{"compound": "rutile osmium(IV) oxide", "system": "(100)-oriented surface, 11.2 Å film", "method": "MACE-MPA-0 (machine-learned potential)", "surface formation energy [J m⁻²]": 1.8}
{"compound": "ordered MoSe0.5Te1.5", "space_group": "P3m1, No. 156", "system": "neutral Se on the Mo site (next to 3 Se and 3 Te), 24-atom cell", "method": "rVV10", "average nearest-neighbor outward relaxation at the defect site [Å]": 0.084, "maximum host-atom displacement Δr_max [Å]": 0.092}
{"compound": "TiTa2NbC4", "space_group": "R3m, No. 160", "system": "neutral Nb on the Ta site (site 2 of 2), 32-atom cell", "method": "PBE", "average nearest-neighbor outward relaxation at the defect site [Å]": 0.011, "maximum host-atom displacement Δr_max [Å]": 0.011}
{"compound": "ordered WGe0.75Si1.25", "space_group": "Cm, No. 8", "system": "vanadium substitutional on W (site 2 of 4), 1 in 12", "method": "PET-OMAD-S (machine-learned potential)", "energy of substitution [eV]": -0.5}